DFT results

Task: estimate the PET-MAD-S 1.6 (machine-learned potential) result for TaNbO5 (space group No. 11) (-4.5% biaxial strain parallel to (001)).
Answer: average volume per atom 13.2 Å³/atom

Task: estimate the DFT (LDA) result for TaNbRu6 (space group No. 123).
Answer: unit cell dimension a 3.822 angstrom, c-axis lattice parameter 7.643 angstrom, calculated density 13.09 g/cm³, average nearest-neighbor distance ⟨dNN⟩ 2.702 angstrom, shortest bond length from Nb to its first coordination sphere 2.702 angstrom and longest Nb–X distance (X = first-shell neighbor) 2.702 angstrom